With transition-state theory on r2SCAN+rVV10 (no better than guessing on published processes), we obtain for the initial uptake of MoOCl4 with no inhibitor on clean Mo(110) surface versus an a-Ta2O5 surface with 4.7 OH groups per nm² (partial pressure of the precursor: 10 Pa) (remark: this method missed its lab check on sticking probabilities; first steps on ideal surfaces, not a film's selectivity; one patch of a glass that a learned potential made; the slab has a lower form; this approach missed its lab check on selectivity; uptake on Mo(110) may be too high) a log10 of the relative uptake rate on Mo(110) versus Ta2O5 at 250 °C of 0.0, a log10 of the relative uptake rate on Mo(110) versus Ta2O5 at 400 °C of 0.0 and a log10 of the relative uptake rate on Mo(110) versus Ta2O5 at 550 °C of 0.0.